Calculated properties

| Formula | System | Method | Remark | Decadic logarithm of the barrier-crossing rate constant in s⁻¹ from the adsorbed state at 25 °C | Decadic logarithm of the barrier-crossing rate constant in s⁻¹ from the adsorbed state at 250 °C | Decadic logarithm of the barrier-crossing rate constant in s⁻¹ from the adsorbed state at 600 °C |
|---|---|---|---|---|---|---|
| (101) α-cristobalite SiO₂ bearing 4.9 NH₂ groups per nm² | etch step (*O)3Si(NH2) + HCl(g) → (*O)3SiCl + NH3(g) (HCl replacing NH2), 1.63 nm² supercell | transition-state theory on r2SCAN+rVV10 | this method missed its lab check on barriers; a higher saddle may lie on the way; a lower path may exist; a proton is already shared or passed in the adsorbed state; the saddle covers only a later part of the step; the surface is metastable, as it has a lower form | -8.4 | 1.0 | 6.0 |